DFT results

When the OZn(110) surface in I4cm (9.0 Å film) is calculated with r²SCAN+rVV10, the ionisation energy is 6.15 eV. In the lab, OZn (P63mc) shows an ionisation energy of 7.82 eV (photothreshold).

When the Pd2SiY(10-10) surface in P63/mmc (7.3 Å film) is calculated with GGA-PBEsol, the density of states within about 0.2 eV of the Fermi energy is 0.750 states/eV per atom.

When Pb4Sn2S2TeSe3 in Cm is calculated with HSE, the mean atomic volume is 28.9 Å3/atom.

When the CaH4Pt(001) surface in Immm (10.2 Å film) is calculated with GGA-PBEsol, the E_vac − E_CBM is 4.61 eV.

When a neutral Ta vacancy (V_{Ta}) (8-fold site) in Ta3W4 in I4/mmm (35-atom cell, Ta-rich) is calculated with PET-OMAD-S (machine-learned potential), the E_f is 4.39 eV.

When the As4GaIn4Sb(010) surface in Cm (4.3 Å film) is calculated with HSE, the calculated electronic band gap is 2.07 eV.

When Co6Al5Ga3 in Pm is calculated with r²SCAN+rVV10 (remark: doubtful: it includes the strain energy of another functional's geometry), the ΔH_mix relative to Co3Ga4 (R-3m) and Co3Al4 (R-3m) is -10.63 meV per atom.

We ran EAM (force field) on AlAuTi in F-43m and found that its lowest zone-centre optic mode frequency (negative when imaginary) is 167.1 cm^-1.

When BiK4Rb2Sb in P-6m2 is calculated with BEEF-vdW, the polycrystalline shear modulus in the Voigt-Reuss-Hill approximation is 4.14 GPa, the aggregate Young's modulus Y (VRH) is 10.87 GPa, the C11 is 16.72 GPa, the C12 is 10.40 GPa and the C13 is 2.46 GPa.

When AuMg6Pt5 in P2/m is calculated with MS-B86bl, the density of states within about 0.4 eV of the Fermi energy is 0.234 states/eV per atom.

When TiSiO4 in P-421m is calculated with MACE-MPA-0+D3(BJ) (machine-learned potential), the E_form is -3.01 eV/atom.

When YPdAl in Pnma is calculated with r²SCAN, the lattice parameter a is 6.942 Å, the unit cell dimension b is 4.447 Å and the unit-cell edge length c is 7.702 Å.

We ran r²SCAN on the CsH2I(100) surface in Pmmn (10.8 Å film) and found that its ionisation energy is 5.44 eV.

When LiAgGa2S4 in I-4 is calculated with optB88-vdW, the electron effective mass m* is 0.23 mₑ.

We ran HSE on ordered Sn0.6Ge0.4 in Cm and found that its density of states within about 0.4 eV of the Fermi energy is 0.045 states/eV per atom.

When Al8GeIr2 in C2/m is calculated with MACE-MPA-0 (machine-learned potential), the E_form is -0.48 eV/atom.